transition-state theory on rev-vdW-DF2//r²SCAN+rVV10 gives the reaction Si-H* + Ru(tmm)(CO)3 → Si-Ru(CO)3(tmm·H)* (Ru(tmm)(CO)3 = tricarbonyl(trimethylenemethane)ruthenium) on Si(100)-(2×1), with one OH and one H on each dimer, and every OH on the same side of the row (1.18 nm² cell, gas at 10 Pa) (remark: this method missed its lab check on sticking probabilities; from a constrained structure, not a true saddle; the product can fall back, so it assumes a further step that takes 1 s; with estimated vibrations) a log10(net TOF / s⁻¹) at 150 °C, without competing reactions of -14.2, a log10(net TOF / s⁻¹) at 250 °C, without competing reactions of -11.7, a log10(net TOF / s⁻¹) at 350 °C, without competing reactions of -10.9 and a log10(net TOF / s⁻¹) at 450 °C, without competing reactions of -11.3.
transition-state theory on r²SCAN+rVV10 gives the reaction O-H* + WF6 → O-WF5* + HF at a full inhibitor layer of (dimethylamino)trimethylsilane (bound by SiMe3(NMe2) + H* → SiC3H9* + C2H7N; 2.7 per nm²) on amorphous Al₂O₃ with 7.2 OH/nm² (1.11 nm² supercell, gas pressure 10 Pa) (remark: not checked against measurements; one patch of a glass that a learned potential made; the slab has a lower form; with estimated vibrations) a log10(net TOF / s⁻¹) at 250 °C, without competing reactions of -10.1, a log10(net TOF / s⁻¹) at 400 °C, without competing reactions of -8.0 and a log10(net TOF / s⁻¹) at 550 °C, without competing reactions of -6.6.
optB88-vdW//r²SCAN+rVV10 predicts that the reaction MoO2Cl2 → MoO2Cl2* (between the inhibitors) at a full inhibitor layer of butanethiol (bound by BuSH → C4H9S* + ½ H2; 6.1 per nm²), less one molecule per cell, on clean tungsten (110) surface (1.48 nm² periodic slab model) (remark: not checked against measurements; the adsorbed precursor is ionized, so this holds only at about one per cell; the inhibitors move aside, over an unknown barrier; the reference layer relaxed to a lower form; the top may be a constrained point on the way into the layer) has an energy barrier with respect to the adsorbed state of 0.27 eV.
r²SCAN+rVV10 gives the reaction Hf(OiPr)4 → C12H27HfO4* + H* (by C-H scission; Hf(OiPr)4 = tetraisopropoxohafnium) on clean cobalt (0001) surface (1.47 nm² periodic slab model) (remark: this method missed its lab check on barriers) an energy barrier with respect to the adsorbed state of 0.89 eV and an apparent barrier (transition state vs. separated reactants) of -1.74 eV.
r²SCAN+rVV10 gives tricarbonyl(trimethylenemethane)ruthenium adsorbed on a full inhibitor layer of imidazole (bound by imidazole → C3H3N2* + ½ H2; 4.4 per nm²), less one molecule per cell, on bare Ru(0001) (1.57 nm² cell) (remark: not checked against measurements) a ΔE_ads for the molecularly adsorbed state (negative = stable) of -0.82 eV.
optB88-vdW//r²SCAN+rVV10 predicts that the reaction [C4H11O3Si]H* + MoO2Cl2 → [C4H11O3Si]MoO2Cl* + HCl at a full inhibitor layer of butyltrihydroxysilane (bound by Si(nBu)(OH)3 → SiC4H11O3* + ½ H2; 5.2 per nm²) on bare Mo(110) (1.54 nm² cell) (remark: not checked against measurements; from a constrained structure, not a true saddle; the reference layer relaxed to a lower form; the top may be a constrained point on the way into the layer) has an apparent barrier (transition state vs. separated reactants) of 0.53 eV.
transition-state theory on optB88-vdW//r²SCAN+rVV10 predicts that the reaction [C6H6N]* + InMe3 → Me* + [C6H6N]InMe2* (InMe3 = trimethylindium) at a full inhibitor layer of aniline (bound by aniline → C6H6N* + ½ H2; 4.5 per nm²), less one molecule per cell, on TiN(100) (clean surface) (1.78 nm² supercell, gas pressure 10 Pa) (remark: not checked against measurements; the product can fall back, so it assumes a further step that takes 1 s; with estimated vibrations) has a log10(net TOF / s⁻¹) at 150 °C, without competing reactions of -8.1, a log10(net TOF / s⁻¹) at 250 °C, without competing reactions of -9.3 and a log10(net TOF / s⁻¹) at 350 °C, without competing reactions of -10.1.
transition-state theory on r²SCAN+rVV10 predicts that MoO2Cl2 adsorbed on a full inhibitor layer of benzoic acid (bound by PhCOOH + OH* → C7H5O2* + H2O; 3.4 per nm²) on amorphous SiO₂ with 4.1 OH/nm² (1.45 nm² supercell, gas pressure 10 Pa) (remark: not checked against measurements; one patch of a glass that a learned potential made; the slab has a lower form; with estimated vibrations) has a log₁₀ of the equilibrium fractional surface coverage of the undissociated molecule at 400 °C, reactions excluded of -9.7.